Relaxed structures from a DFT study of these cases:
- an N vacancy with added H near the interface of h-BN on monolayer WSe2
- an N vacancy near the interface of h-BN on monolayer WSe2

They can include metastable forms and reference structures, such as a clean host or a free molecule. Learned potentials proposed many of the starting structures, and made any amorphous part.

A periodic cell (B84HN83Se32W16, charge +2), relaxed in r2SCAN+rVV10:
216
Lattice="13.1978 0 0 0 11.4296 0 0 0 16.7688" pbc="T T T"
Se 1.168 1.972 1.57
Se 4.471 1.973 1.575
Se 7.764 1.979 1.58
Se 11.064 1.973 1.576
Se 2.819 4.827 1.572
Se 6.121 4.832 1.58
Se 9.41 4.831 1.584
Se 12.714 4.835 1.585
Se 1.169 7.69 1.573
Se 4.467 7.689 1.575
Se 7.769 7.688 1.581
Se 11.061 7.694 1.576
Se 2.819 10.548 1.573
Se 6.116 10.544 1.576
Se 12.713 10.544 1.576
Se 9.415 10.551 1.577
W 2.819 1.022 3.24
W 6.117 1.019 3.243
W 9.415 1.024 3.244
W 12.718 1.022 3.24
W 1.178 3.87 3.238
W 4.469 3.877 3.242
W 11.057 3.873 3.242
W 2.817 6.734 3.24
W 6.117 6.737 3.244
W 9.419 6.738 3.25
W 12.714 6.753 3.242
W 1.171 9.595 3.24
W 4.466 9.594 3.24
W 7.767 9.595 3.244
W 11.064 9.598 3.243
W 7.765 3.879 3.252
Se 1.17 1.97 4.905
Se 4.468 1.972 4.906
Se 7.761 1.971 4.911
Se 11.068 1.967 4.906
Se 2.819 4.828 4.904
Se 6.112 4.835 4.909
Se 9.415 4.833 4.92
Se 12.72 4.833 4.879
Se 1.174 7.693 4.905
Se 4.463 7.691 4.905
Se 7.764 7.691 4.908
Se 11.065 7.7 4.91
Se 2.819 10.548 4.905
Se 6.112 10.543 4.906
Se 9.414 10.55 4.908
Se 12.717 10.546 4.904
H 12.073 4.385 6.98
N 12.017 4.343 8.049
B 13.03 3.19 8.299
N 1.211 3.502 8.334
B 10.534 4.1 8.303
B 8.272 4.836 8.346
B 12.567 5.726 8.335
N 7.396 5.931 8.341
N 4.057 0.229 8.366
N 10.652 0.257 8.367
B 0.289 0.77 8.392
B 6.879 0.77 8.385
N 1.695 1.048 8.381
N 8.301 1.046 8.386
B 4.525 1.588 8.368
B 11.12 1.614 8.354
N 5.945 1.865 8.368
N 12.531 1.875 8.355
B 2.171 2.401 8.366
B 8.751 2.393 8.38
N 3.579 2.68 8.373
N 10.162 2.75 8.362
B 6.4 3.222 8.369
N 7.843 3.503 8.361
B 4.052 4.037 8.382
N 5.473 4.31 8.376
B 1.707 4.859 8.357
N 3.111 5.128 8.389
B 5.944 5.661 8.36
N 0.753 5.95 8.364
B 3.591 6.488 8.38
B 10.191 6.489 8.38
N 11.581 6.74 8.395
N 5.013 6.752 8.366
B 1.238 7.321 8.389
B 7.823 7.307 8.355
N 9.251 7.529 8.364
N 2.646 7.577 8.379
B 5.472 8.119 8.363
B 12.068 8.142 8.4
N 0.277 8.393 8.403
N 6.894 8.385 8.368
B 3.117 8.941 8.376
B 9.72 8.932 8.377
N 4.532 9.207 8.361
N 11.124 9.215 8.382
B 0.757 9.76 8.408
B 7.358 9.753 8.387
N 2.168 10.025 8.394
N 8.778 10.014 8.386
B 5.001 10.569 8.374
B 11.598 10.588 8.388
N 6.419 10.84 8.396
N 13.007 10.849 8.414
B 2.644 11.385 8.38
B 9.243 11.382 8.38
N 10.663 4.059 11.53
B 4.063 0.249 11.647
B 10.661 0.247 11.624
N 0.292 0.794 11.62
N 6.891 0.794 11.628
B 1.707 1.065 11.636
B 8.303 1.064 11.623
N 4.535 1.61 11.636
N 11.133 1.61 11.588
B 5.948 1.881 11.636
B 12.548 1.88 11.605
N 2.178 2.427 11.621
N 8.777 2.426 11.585
B 3.593 2.698 11.637
B 10.19 2.695 11.581
N 6.421 3.243 11.615
N 13.019 3.243 11.574
B 1.239 3.515 11.612
B 7.832 3.514 11.602
N 4.064 4.059 11.626
B 5.477 4.331 11.63
B 12.079 4.331 11.576
N 1.707 4.876 11.608
N 8.306 4.876 11.572
B 3.123 5.148 11.632
B 9.718 5.149 11.573
N 5.949 5.692 11.617
N 12.548 5.692 11.57
B 0.768 5.965 11.614
B 7.36 5.966 11.611
N 3.592 6.509 11.631
N 10.191 6.508 11.572
B 5.006 6.782 11.637
B 11.606 6.782 11.601
N 1.235 7.324 11.624
N 7.834 7.325 11.606
B 2.651 7.598 11.642
B 9.246 7.599 11.613
N 5.477 8.141 11.633
N 12.076 8.141 11.616
B 0.294 8.414 11.638
B 6.889 8.415 11.634
N 3.12 8.958 11.643
N 9.719 8.957 11.619
B 4.534 9.23 11.647
B 11.133 9.23 11.633
N 0.763 9.774 11.639
N 7.362 9.774 11.631
B 2.178 10.046 11.649
B 8.775 10.046 11.635
N 5.006 10.591 11.641
N 11.604 10.59 11.627
B 6.418 10.862 11.643
B 13.019 10.862 11.639
N 2.649 11.407 11.64
N 9.248 11.407 11.62
N 9.724 5.143 14.847
N 4.067 0.244 14.911
N 10.666 0.244 14.893
B 0.297 0.788 14.885
B 6.895 0.788 14.89
N 1.711 1.06 14.892
N 8.31 1.06 14.886
B 4.538 1.605 14.906
B 11.137 1.605 14.888
N 5.953 1.877 14.903
N 12.552 1.877 14.888
B 2.182 2.421 14.898
B 8.78 2.421 14.887
N 3.595 2.694 14.894
N 10.194 2.694 14.871
B 6.423 3.237 14.897
B 13.023 3.237 14.886
N 1.239 3.51 14.897
N 7.838 3.51 14.893
B 4.066 4.054 14.882
B 10.666 4.054 14.86
N 5.48 4.325 14.881
N 12.079 4.325 14.859
B 1.711 4.871 14.889
B 8.309 4.871 14.88
N 3.125 5.143 14.869
B 5.952 5.686 14.891
B 12.552 5.686 14.878
N 0.768 5.959 14.892
N 7.367 5.959 14.892
B 3.596 6.503 14.892
B 10.195 6.503 14.873
N 5.01 6.774 14.894
N 11.609 6.775 14.875
B 1.239 7.32 14.9
B 7.838 7.32 14.895
N 2.653 7.591 14.906
N 9.252 7.592 14.89
B 5.481 8.136 14.905
B 12.08 8.136 14.893
N 0.296 8.409 14.891
N 6.895 8.409 14.893
B 3.124 8.952 14.909
B 9.723 8.953 14.896
N 4.538 9.225 14.916
N 11.137 9.225 14.901
B 0.768 9.769 14.884
B 7.366 9.769 14.884
N 2.181 10.04 14.891
N 8.78 10.04 14.881
B 5.01 10.586 14.904
B 11.61 10.586 14.891
N 6.424 10.858 14.875
N 13.023 10.858 14.869
B 2.653 11.401 14.9
B 9.252 11.401 14.889

A periodic cell (B84HN83Se32W16, charge +1, net moment 1 μB), relaxed in r2SCAN+rVV10:
216
Lattice="13.1978 0 0 0 11.4296 0 0 0 16.7688" pbc="T T T"
Se 0.816 0.672 1.564
Se 4.116 0.672 1.568
Se 7.412 0.672 1.569
Se 10.712 0.672 1.565
Se 2.468 3.53 1.568
Se 5.766 3.534 1.574
Se 9.065 3.532 1.571
Se 12.365 3.53 1.565
Se 0.816 6.385 1.567
Se 4.117 6.385 1.574
Se 7.413 6.387 1.582
Se 10.709 6.384 1.571
Se 2.469 9.244 1.566
Se 5.769 9.241 1.575
Se 9.06 9.242 1.573
Se 12.364 9.242 1.564
W 0.817 2.577 3.232
W 4.116 2.577 3.234
W 7.417 2.577 3.236
W 10.719 2.577 3.231
W 2.466 5.433 3.235
W 5.765 5.435 3.245
W 9.064 5.433 3.242
W 12.364 5.433 3.232
W 0.818 8.292 3.229
W 4.116 8.292 3.237
W 7.416 8.291 3.245
W 10.716 8.291 3.233
W 2.465 11.149 3.231
W 5.765 11.149 3.235
W 12.365 11.149 3.228
W 9.064 11.15 3.233
Se 0.814 0.671 4.894
Se 4.112 0.672 4.896
Se 7.414 0.671 4.897
Se 10.716 0.672 4.893
Se 2.465 3.528 4.898
Se 5.764 3.526 4.9
Se 9.073 3.524 4.898
Se 12.366 3.53 4.899
Se 0.814 6.389 4.895
Se 4.11 6.388 4.903
Se 7.415 6.385 4.919
Se 10.714 6.384 4.896
Se 2.463 9.246 4.896
Se 5.763 9.246 4.903
Se 9.069 9.248 4.899
Se 12.368 9.245 4.892
B 10.211 6.776 8.141
B 6.599 3.638 8.248
N 8.044 3.935 8.197
B 8.696 5.265 8.247
N 11.635 7.069 8.21
B 9.363 0.33 8.332
B 7.011 1.163 8.29
N 8.424 1.424 8.292
B 4.666 1.984 8.322
N 6.096 2.275 8.283
B 2.284 2.783 8.344
B 8.9 2.777 8.285
N 3.709 3.062 8.314
B 4.179 4.417 8.307
N 5.617 4.701 8.293
N 3.23 5.5 8.34
B 12.63 6.033 8.346
B 3.698 6.858 8.343
B 1.33 7.665 8.327
N 2.753 7.942 8.336
N 9.342 7.924 8.287
B 12.146 8.455 8.256
N 0.371 8.739 8.296
B 3.221 9.309 8.346
B 9.83 9.305 8.295
N 11.232 9.565 8.281
B 0.859 10.109 8.319
B 7.473 10.15 8.329
N 2.279 10.395 8.341
N 8.887 10.395 8.324
B 11.713 10.933 8.328
N 6.531 11.231 8.321
N 13.123 11.205 8.33
B 2.762 0.332 8.354
N 4.183 0.618 8.366
N 10.773 0.598 8.367
B 0.404 1.139 8.357
N 1.817 1.42 8.352
B 11.25 1.955 8.387
N 12.655 2.231 8.393
N 10.299 3.056 8.401
B 13.108 3.592 8.406
N 1.327 3.869 8.37
B 1.804 5.226 8.365
B 6.051 6.038 8.386
N 0.849 6.307 8.367
N 5.136 7.131 8.373
B 7.951 7.743 8.401
B 5.58 8.507 8.376
N 6.998 8.781 8.37
N 4.641 9.586 8.365
B 5.116 10.955 8.352
B 10.738 4.397 8.541
N 12.134 4.689 8.458
N 7.556 6.314 8.646
H 7.586 6.242 9.68
N 2.741 0.35 11.612
N 9.34 0.35 11.615
B 4.155 0.623 11.617
B 10.755 0.622 11.622
N 0.385 1.167 11.618
N 6.984 1.167 11.614
B 1.799 1.439 11.62
B 8.397 1.438 11.625
N 4.627 1.983 11.614
N 11.226 1.983 11.63
B 6.04 2.253 11.625
B 12.641 2.255 11.634
N 2.271 2.8 11.619
N 8.869 2.8 11.636
B 3.684 3.071 11.624
N 6.513 3.616 11.642
N 13.112 3.616 11.635
B 1.329 3.888 11.63
N 4.156 4.433 11.634
B 12.171 4.705 11.649
N 1.8 5.249 11.624
B 3.212 5.521 11.638
N 12.64 6.065 11.628
B 0.857 6.338 11.625
N 3.685 6.882 11.64
B 11.7 7.154 11.632
N 1.328 7.698 11.613
B 2.741 7.971 11.628
N 12.169 8.514 11.608
B 0.386 8.787 11.611
N 3.213 9.331 11.621
N 9.812 9.33 11.627
B 4.625 9.605 11.637
B 11.227 9.603 11.617
N 0.856 10.147 11.607
N 7.455 10.147 11.634
B 2.27 10.42 11.616
B 8.869 10.42 11.63
N 5.098 10.964 11.62
N 11.697 10.963 11.608
B 6.511 11.236 11.625
B 13.112 11.236 11.614
B 10.284 3.07 11.651
B 7.925 3.884 11.664
N 10.755 4.432 11.661
B 5.567 4.701 11.667
N 8.396 5.251 11.687
B 9.816 5.521 11.673
N 6.041 6.065 11.697
N 10.283 6.881 11.651
B 5.094 7.157 11.676
N 7.926 7.698 11.696
B 9.345 7.972 11.668
N 5.569 8.515 11.659
B 6.981 8.791 11.674
B 7.453 6.339 11.756
B 2.747 0.346 14.88
B 9.346 0.346 14.887
N 4.16 0.618 14.861
N 10.759 0.618 14.86
B 0.39 1.161 14.894
B 6.989 1.162 14.904
N 1.804 1.435 14.889
N 8.403 1.435 14.899
B 4.631 1.977 14.889
B 11.231 1.977 14.888
N 6.046 2.25 14.902
N 12.645 2.25 14.895
B 2.275 2.795 14.898
B 8.874 2.795 14.908
N 3.689 3.067 14.902
N 10.288 3.066 14.907
B 6.516 3.611 14.911
B 13.116 3.611 14.899
N 1.331 3.883 14.894
N 7.93 3.883 14.908
B 4.159 4.427 14.912
B 10.759 4.427 14.913
N 5.574 4.701 14.91
N 12.173 4.701 14.901
B 1.802 5.244 14.888
B 8.402 5.244 14.905
N 3.217 5.516 14.905
N 9.816 5.516 14.913
B 6.045 6.061 14.905
B 12.645 6.061 14.889
N 0.861 6.332 14.863
N 7.46 6.333 14.881
B 3.688 6.876 14.909
B 10.288 6.877 14.912
N 5.103 7.149 14.911
N 11.702 7.149 14.9
B 1.332 7.692 14.886
B 7.931 7.693 14.907
N 2.746 7.965 14.898
N 9.345 7.965 14.91
B 5.574 8.51 14.913
B 12.173 8.51 14.898
N 0.39 8.781 14.895
N 6.989 8.782 14.915
B 3.217 9.326 14.899
B 9.816 9.327 14.905
N 4.631 9.598 14.899
N 11.229 9.598 14.892
B 0.861 10.142 14.896
B 7.46 10.143 14.912
N 2.275 10.415 14.891
N 8.874 10.415 14.901
B 5.102 10.959 14.888
B 11.701 10.959 14.881
N 6.516 11.23 14.902
N 13.115 11.23 14.89

A periodic cell (B84HN83Se32W16, charge +1, net moment 1 μB), relaxed in r2SCAN+rVV10:
216
Lattice="13.1978 0 0 0 11.4296 0 0 0 16.7688" pbc="T T T"
Se 2.994 1.987 1.562
Se 6.299 1.988 1.568
Se 9.595 1.991 1.577
Se 12.89 1.99 1.571
Se 1.343 4.846 1.565
Se 4.649 4.848 1.563
Se 7.95 4.852 1.576
Se 11.244 4.851 1.579
Se 2.995 7.704 1.565
Se 6.301 7.704 1.575
Se 9.596 7.706 1.589
Se 12.886 7.702 1.576
Se 1.346 10.56 1.565
Se 4.65 10.56 1.565
Se 7.952 10.56 1.579
Se 11.241 10.561 1.578
W 1.347 1.036 3.23
W 4.645 1.036 3.228
W 7.947 1.038 3.24
W 11.246 1.038 3.24
W 2.998 3.893 3.227
W 6.295 3.895 3.23
W 9.598 3.895 3.244
W 12.896 3.894 3.236
W 1.347 6.75 3.232
W 4.646 6.751 3.231
W 7.946 6.754 3.249
W 2.998 9.61 3.229
W 6.297 9.61 3.238
W 12.897 9.61 3.236
W 11.244 6.75 3.252
W 9.597 9.61 3.251
Se 2.995 1.989 4.892
Se 6.289 1.991 4.894
Se 9.596 1.989 4.906
Se 12.899 1.989 4.9
Se 1.351 4.845 4.894
Se 4.645 4.845 4.892
Se 7.94 4.844 4.9
Se 11.249 4.841 4.912
Se 2.995 7.706 4.893
Se 6.287 7.706 4.903
Se 9.595 7.704 4.925
Se 12.901 7.705 4.899
Se 1.353 10.563 4.895
Se 4.643 10.564 4.896
Se 7.943 10.564 4.907
Se 11.251 10.565 4.906
B 8.836 4.934 8.131
N 8.347 3.561 8.195
B 10.541 6.204 8.234
N 11.952 6.655 8.174
B 12.458 8.045 8.237
N 4.501 0.231 8.338
B 7.336 0.786 8.342
N 2.137 1.031 8.336
N 8.753 1.058 8.338
B 4.987 1.597 8.332
N 6.414 1.887 8.333
B 2.616 2.392 8.327
B 9.228 2.425 8.324
N 4.035 2.674 8.316
B 6.9 3.254 8.26
N 1.668 3.479 8.332
B 4.505 4.033 8.299
N 5.93 4.314 8.264
B 2.14 4.84 8.316
N 3.556 5.117 8.319
B 12.98 5.646 8.273
B 6.385 5.667 8.289
N 1.188 5.925 8.288
N 7.82 5.954 8.29
B 4.019 6.479 8.331
N 5.442 6.755 8.326
B 1.657 7.284 8.299
N 3.072 7.564 8.346
B 5.889 8.12 8.342
N 0.681 8.348 8.277
B 3.54 8.926 8.335
N 4.958 9.208 8.34
N 11.547 9.173 8.291
B 1.172 9.719 8.305
N 2.592 10.007 8.32
B 5.437 10.571 8.347
B 12.031 10.556 8.32
N 0.24 10.819 8.326
B 3.08 11.373 8.328
N 11.094 0.227 8.366
B 0.724 0.752 8.361
B 11.572 1.595 8.416
N 12.981 1.847 8.419
B 0.26 3.2 8.382
N 12.506 4.3 8.399
B 8.201 7.304 8.409
N 7.313 8.398 8.384
B 10.161 8.938 8.387
B 7.788 9.762 8.383
N 9.214 10.005 8.377
N 6.858 10.85 8.364
B 9.686 11.389 8.358
N 10.628 2.715 8.456
B 11.12 4.054 8.543
N 9.674 7.488 8.645
H 9.753 7.439 9.678
B 4.478 0.251 11.611
N 0.708 0.794 11.62
N 7.307 0.794 11.623
B 2.123 1.067 11.613
B 8.719 1.067 11.64
N 4.95 1.611 11.601
N 11.549 1.61 11.644
B 6.363 1.883 11.612
B 12.964 1.883 11.638
N 2.594 2.427 11.604
N 9.192 2.427 11.634
B 4.008 2.699 11.602
N 0.237 3.244 11.629
N 6.836 3.244 11.607
B 1.652 3.516 11.615
B 8.248 3.514 11.634
N 4.48 4.06 11.595
B 5.892 4.331 11.611
B 12.494 4.332 11.649
N 2.122 4.877 11.602
B 3.537 5.149 11.602
N 6.365 5.693 11.624
N 12.963 5.693 11.632
B 1.181 5.965 11.615
N 4.008 6.509 11.603
B 5.42 6.781 11.626
N 1.651 7.326 11.603
B 3.066 7.598 11.607
N 5.893 8.142 11.635
N 12.492 8.142 11.641
B 0.711 8.415 11.62
N 3.537 8.959 11.606
B 4.949 9.232 11.624
N 1.18 9.775 11.611
B 2.594 10.047 11.61
N 5.422 10.591 11.619
N 12.02 10.591 11.642
B 0.238 10.864 11.628
B 6.833 10.865 11.639
N 3.065 11.408 11.605
B 11.078 0.25 11.652
B 10.606 2.697 11.654
N 11.078 4.059 11.661
N 8.721 4.877 11.651
B 10.134 5.144 11.672
B 7.776 5.961 11.668
N 10.604 6.512 11.684
B 12.025 6.782 11.661
N 8.25 7.326 11.698
B 7.302 8.417 11.676
N 10.135 8.958 11.701
B 11.553 9.232 11.671
N 7.778 9.775 11.663
B 9.19 10.051 11.682
N 9.663 11.407 11.651
B 9.662 7.6 11.757
N 4.482 0.248 14.886
N 11.081 0.248 14.909
B 0.711 0.792 14.883
B 7.309 0.792 14.892
N 2.125 1.063 14.888
N 8.724 1.063 14.911
B 4.954 1.608 14.876
B 11.553 1.608 14.896
N 6.368 1.88 14.86
N 12.966 1.88 14.866
B 2.597 2.424 14.888
B 9.196 2.424 14.913
N 4.011 2.697 14.882
N 10.61 2.697 14.908
B 0.241 3.24 14.89
B 6.839 3.24 14.89
N 1.654 3.512 14.89
N 8.253 3.512 14.907
B 4.482 4.057 14.889
B 11.081 4.057 14.914
N 5.897 4.329 14.897
N 12.496 4.329 14.91
B 2.125 4.873 14.889
B 8.723 4.873 14.913
N 3.539 5.146 14.881
N 10.137 5.146 14.911
B 6.367 5.69 14.907
B 12.967 5.689 14.91
N 1.182 5.963 14.891
N 7.781 5.963 14.908
B 4.01 6.506 14.878
B 10.609 6.506 14.907
N 5.424 6.778 14.898
N 12.023 6.778 14.912
B 1.655 7.323 14.88
B 8.253 7.323 14.906
N 3.068 7.595 14.855
N 9.667 7.595 14.885
B 5.895 8.139 14.906
B 12.496 8.139 14.912
N 0.712 8.412 14.896
N 7.311 8.412 14.911
B 3.539 8.954 14.882
B 10.139 8.955 14.913
N 4.953 9.227 14.896
N 11.553 9.227 14.916
B 1.183 9.772 14.897
B 7.781 9.773 14.917
N 2.597 10.044 14.893
N 9.196 10.044 14.923
B 5.424 10.588 14.897
B 12.024 10.589 14.91
N 0.239 10.861 14.894
N 6.838 10.861 14.901
B 3.068 11.405 14.893
B 9.667 11.405 14.921

A periodic cell (B84HN83Se32W16, charge +1, net moment 1 μB), relaxed in r2SCAN+rVV10:
216
Lattice="13.1978 0 0 0 11.4296 0 0 0 16.7688" pbc="T T T"
Se 0.88 1.71 1.57
Se 4.176 1.709 1.568
Se 7.475 1.707 1.563
Se 10.783 1.708 1.563
Se 2.527 4.562 1.571
Se 5.825 4.569 1.568
Se 9.13 4.564 1.566
Se 12.434 4.567 1.569
Se 0.883 7.422 1.57
Se 4.176 7.423 1.569
Se 7.476 7.426 1.565
Se 10.779 7.424 1.562
Se 2.53 10.282 1.57
Se 5.824 10.277 1.567
Se 9.128 10.283 1.563
Se 12.43 10.279 1.564
W 2.53 0.757 3.236
W 5.825 0.753 3.231
W 9.133 0.758 3.227
W 12.43 0.754 3.233
W 0.88 3.613 3.238
W 4.178 3.612 3.236
W 7.476 3.613 3.224
W 10.786 3.61 3.23
W 2.531 6.468 3.237
W 5.83 6.475 3.234
W 9.127 6.477 3.228
W 12.429 6.471 3.233
W 0.881 9.328 3.233
W 4.178 9.327 3.235
W 7.479 9.329 3.232
W 10.779 9.33 3.226
Se 0.878 1.707 4.902
Se 4.179 1.707 4.899
Se 7.478 1.704 4.886
Se 10.78 1.707 4.896
Se 2.528 4.563 4.904
Se 5.829 4.569 4.894
Se 9.134 4.569 4.882
Se 12.429 4.568 4.902
Se 0.88 7.423 4.899
Se 4.179 7.423 4.902
Se 7.48 7.426 4.899
Se 10.776 7.429 4.888
Se 2.529 10.281 4.9
Se 5.826 10.277 4.897
Se 9.131 10.284 4.892
Se 12.425 10.277 4.895
H 7.988 3.666 6.935
N 7.988 3.62 7.976
B 10.236 6.579 8.103
N 11.645 6.824 8.218
B 6.969 0.856 8.309
N 8.388 1.125 8.307
N 6.045 1.969 8.299
B 8.887 2.443 8.251
B 6.489 3.324 8.276
N 9.332 7.66 8.273
B 12.145 8.201 8.275
N 0.364 8.472 8.329
B 9.811 9.028 8.32
N 11.216 9.299 8.286
B 11.691 10.663 8.335
B 2.726 0.048 8.383
B 9.338 0.032 8.358
N 4.146 0.324 8.362
N 10.742 0.326 8.352
B 0.369 0.871 8.39
N 1.783 1.143 8.389
B 4.609 1.688 8.352
B 11.214 1.686 8.382
N 12.613 1.965 8.412
B 2.239 2.509 8.392
N 3.669 2.779 8.381
N 10.246 2.786 8.378
B 13.048 3.335 8.443
N 1.279 3.598 8.408
B 4.15 4.135 8.414
N 5.592 4.403 8.412
B 1.777 4.949 8.404
B 8.668 5.024 8.364
N 3.206 5.217 8.418
B 6.111 5.753 8.441
B 12.601 5.761 8.364
N 0.823 6.029 8.372
B 3.699 6.57 8.401
N 5.137 6.83 8.419
B 1.316 7.387 8.35
B 7.93 7.403 8.394
N 2.741 7.655 8.37
B 5.57 8.206 8.404
N 6.983 8.481 8.407
B 3.203 9.022 8.378
N 4.621 9.293 8.376
B 0.841 9.84 8.364
B 7.449 9.842 8.382
N 2.257 10.113 8.392
N 8.863 10.109 8.384
B 5.085 10.657 8.363
N 6.504 10.935 8.355
N 13.1 10.938 8.364
B 10.627 4.171 8.531
N 12.057 4.431 8.498
N 7.567 6.008 8.469
N 2.728 0.046 11.634
N 9.327 0.045 11.613
B 4.142 0.317 11.634
B 10.741 0.317 11.625
N 0.371 0.862 11.637
N 6.97 0.862 11.612
B 1.786 1.134 11.643
B 8.384 1.133 11.62
N 4.614 1.678 11.626
N 11.212 1.678 11.632
B 6.027 1.95 11.625
B 12.627 1.95 11.646
N 2.257 2.495 11.643
N 8.855 2.495 11.616
B 3.671 2.767 11.641
B 10.271 2.766 11.642
N 6.5 3.311 11.619
N 13.098 3.311 11.649
B 7.913 3.584 11.64
N 4.143 4.128 11.639
N 10.741 4.127 11.648
B 5.556 4.4 11.64
N 1.786 4.944 11.646
N 8.384 4.944 11.648
B 3.199 5.217 11.649
B 9.798 5.216 11.642
N 6.028 5.76 11.64
N 12.626 5.76 11.636
B 0.843 6.033 11.643
B 7.441 6.033 11.646
N 3.671 6.577 11.644
N 10.269 6.576 11.62
B 5.084 6.85 11.647
B 11.684 6.849 11.627
N 1.314 7.393 11.632
N 7.913 7.393 11.633
B 2.728 7.666 11.642
B 9.327 7.665 11.626
N 5.556 8.21 11.64
N 12.155 8.209 11.612
B 0.371 8.482 11.626
B 6.97 8.482 11.637
N 3.2 9.026 11.636
N 9.798 9.025 11.611
B 4.613 9.298 11.64
B 11.213 9.297 11.616
N 0.843 9.842 11.626
N 7.442 9.842 11.622
B 2.257 10.114 11.636
B 8.855 10.114 11.62
N 5.085 10.659 11.629
N 11.684 10.658 11.617
B 6.498 10.93 11.626
B 13.098 10.93 11.63
B 1.315 3.583 11.652
B 12.156 4.4 11.652
B 2.732 0.04 14.891
B 9.331 0.04 14.882
N 4.146 0.313 14.902
N 10.745 0.313 14.896
B 0.376 0.858 14.899
B 6.974 0.858 14.893
N 1.79 1.129 14.9
N 8.389 1.13 14.889
B 4.617 1.674 14.903
B 11.216 1.674 14.901
N 6.031 1.946 14.9
N 12.63 1.946 14.906
B 2.261 2.49 14.91
B 8.86 2.49 14.901
N 3.674 2.763 14.901
N 10.273 2.763 14.896
B 6.502 3.307 14.894
B 13.101 3.307 14.9
N 1.317 3.579 14.916
N 7.916 3.579 14.907
B 4.146 4.124 14.889
B 10.745 4.124 14.885
N 5.56 4.395 14.871
N 12.159 4.395 14.873
B 1.79 4.94 14.908
B 8.389 4.94 14.901
N 3.204 5.213 14.896
N 9.803 5.213 14.888
B 6.032 5.755 14.892
B 12.631 5.755 14.891
N 0.847 6.028 14.906
N 7.446 6.028 14.903
B 3.675 6.573 14.903
B 10.274 6.573 14.895
N 5.09 6.844 14.901
N 11.688 6.844 14.894
B 1.318 7.389 14.905
B 7.917 7.389 14.901
N 2.732 7.661 14.908
N 9.331 7.661 14.899
B 5.56 8.205 14.906
B 12.159 8.205 14.901
N 0.375 8.478 14.897
N 6.974 8.478 14.896
B 3.203 9.022 14.898
B 9.802 9.022 14.889
N 4.617 9.294 14.911
N 11.216 9.294 14.903
B 0.847 9.838 14.884
B 7.446 9.839 14.88
N 2.26 10.11 14.871
N 8.859 10.11 14.862
B 5.089 10.655 14.901
B 11.688 10.655 14.897
N 6.503 10.928 14.885
N 13.102 10.927 14.887
